| compound | symmetry | case | functional | remark | result |
|---|---|---|---|---|---|
| LaAu2Si2 | No. 139 | - | DFT-r2SCAN | - | modulus of rigidity 55 GPa; Young's modulus (Y) 143 GPa |
| GaO | I4/mmm | (101) surface | DFT-r2SCAN | - | IP 5.4 eV |
| Ag2ZnO2 | No. 14 | - | phonons at Γ and the response to a field (r2SCAN) | - | ε_s (AMSET input) 9.9; ħω_po 39 meV |
| Na4Eu(CN2)3 | No. 229 | - | PBEsol+U, of the electrons alone, at long wavelengths | - | birefringence Δn 0.000; index of refraction 1.867 |
| gallium vanadate | No. 12 | - | r2SCAN+U | without LO-TO splitting | top zone-centre optical mode 962 cm^-1 |
| ScWN2 | P63/mmc | - | DFT-r2SCAN | - | total magnetic moment per atom 0.0 μB/atom |
| AgTe7 | No. 5 | temperature: 600, bands: hse06, carriers: electrons, doping: 19 | strained cells' stresses (r2SCAN+rVV10) | - | longitudinal elastic constant c_l (input to AMSET) 45 GPa |
| NiAu2GeO4 | No. 10 | - | r2SCAN+U | - | MFP above which phonons contribute half of κ_L at 300 K from the Boltzmann transport equation with r²SCAN+U 61.9 nm; relative weight of four-phonon processes in the scattering of heat-conducting phonons at 300 K (r2SCAN+U Boltzmann transport) 14.5 % |
| CaAl2SiS6 | Cccm | - | DFT-HSE06 | - | computed direct band gap 4.38 eV |
| Ni2Si3 | No. 194 | - | DFT-r2SCAN | - | modulus of rigidity 71 GPa; Young's modulus (Y) 187 GPa |
| HgAsP | No. 33 | temperature: 600, bands: hse06, carriers: holes, doping: 19 | AMSET without the carriers' screening of phonons (r2SCAN's bands fitted to HSE06's, with spin-orbit coupling) | - | AMSET thermopower at 600 K for 10¹⁹ cm⁻³ hole doping 405 μV/K |
| Li5Al3B2Te10 | No. 1 | - | B3LYP | - | total magnetic moment per atom 0.0 μB/atom |